First-principles data

| Crystal | Symmetry | Functional | Remark | Energy of mixing from CaLa2RhO6 and CaLa2RhS6 in the R-3 structure [meV/atom] |
|---|---|---|---|---|
| CaLa2RhS5O | P1 | SevenNet-0 (machine-learned potential) | doubtful: the cell and its end members may not have kept one structure | -13.02 |